Simulation summary

Compound  Space group  Functional  Remark  Result
La₂CN₂O₂  P3̄m1, #164  DFT (r2SCAN)  doubtful  hole effective mass (harmonic mean over directions) 2.104 m₀
KPbIrH₆  F4̄3m, #216  DFT-LDA  doubtful  hole effective mass (harmonic mean over directions) 0.995 m₀
BeCdHgSe₃  Cm, #8  PBEsol+D3  -  hole effective mass (harmonic mean over directions) 0.144 m₀
ordered SnPbSTe₀.₅Se₀.₅  Pm, #6  rVV10  -  hole effective mass (harmonic mean over directions) 0.356 m₀; Voigt–Reuss–Hill shear modulus 14.09 GPa; E_VRH 36.18 GPa; Poisson's ratio (Hill) 0.284
ordered Al₀.₅Ga₀.₅SiO₃  P31m, #157  DFT (r2SCAN)  -  hole effective mass (harmonic mean over directions) 0.731 m₀; maximum zone-centre vibrational frequency of the computational cell 841.1 cm-1; mixing energy relative to GaSiO₃ and AlSiO₃ in the P3̄1m structure -20.79 meV atom⁻¹
CaPbTeBr₂  P2/m, #10  TASK  -  hole effective mass (harmonic mean over directions) 1.158 m₀
TaInF₆  Fm3̄m, #225  WC  -  hole effective mass (harmonic mean over directions) 1.027 m₀
RbNa2BN2  I4/mmm  WC  -  hole effective mass (harmonic mean over directions) 2.249 m₀